CoRu₃ (R3̄m); AM05 (remark: doubtful); E_f 0.18 eV atom⁻¹
SbSe₃ (P4/mmm), shear strain of +5.4% between the [001] and [100] directions; GGA-PBEsol; lowest zone-center optical phonon frequency (negative if imaginary) 39.06 cm-1
Ti₂Pt₂GeSi (R3m), (0001) plane strained biaxially by +1.6%, remaining dimensions unchanged; GGA-PBE; mean nearest-neighbor separation 2.569 angstrom; minimum first-shell distance around Si 2.546 angstrom; distance from Si to its farthest first-shell neighbor 2.594 angstrom
LaYTi₂S₆ (Fm3̄m); revPBE; mean atomic volume 21.3 Å^3/atom
SnSi4 (C2); GGA-PBEsol; average Sn-site bond length (4 nearest neighbors) 2.577 angstrom
GaAlNBi (Pmm2); r²SCAN; calculated band gap Eg 0.00 eV
SnSi4C5 (R3m); GGA-PBEsol; calculated min. direct gap 2.293 eV
Sr₂AlTaO₆ (P4/mmm), (001) biaxial strain, ε = +1.5%; GGA-PBE (remark: doubtful); effective mass of electrons 0.44 mₑ
MgZn2S3 (Pmn21); GGA-PBEsol; mh* (harmonic average over directions) 0.484 mₑ
PbAl₂TiO₆ (I4̄2m); RPBE; E_f -2.17 eV atom⁻¹
2H delafossite AuAlO₂, (0001) biaxial strain, ε = +0.5%; GGA-PBE; calculated band gap Eg 0.70 eV
Ba₃BPO₃ (P6₃/mmc), (0001) plane strained biaxially by +2%, remaining dimensions unchanged; HSE06@PBE; calculated band gap Eg 2.18 eV